Calculated properties

Calculations on tetragonal AgCuMgCa3 [I4/mmm, tetragonal] with AM05 (remark: doubtful: it includes the strain energy of another functional's geometry) yield an E_form of -0.09 eV/atom.

Calculations on Zr3TaNi2 [Fmm2] with r2SCAN yield an E_form of -0.26 eV/atom.

Calculations on orthorhombic Sc4As3S [Cmmm, orthorhombic] with MS0 (remark: doubtful: it includes the strain energy of another functional's geometry) yield an E_form of -1.63 eV/atom.

With LDA, we obtain for trigonal MoTaS3Te [P3m1, trigonal] (remark: doubtful: it includes the strain energy of another functional's geometry) an E_form of -0.86 eV/atom.